BeZnSn2As4 in I-4, temperature: 300 | derived from AMSET without the carriers' screening of phonons (r2SCAN's bands fitted to HSE06's, with spin-orbit coupling), and from the phonons' Boltzmann equation (r2SCAN) | peak figure of merit with electrons at 300 K for the calculated lattice: 0.0312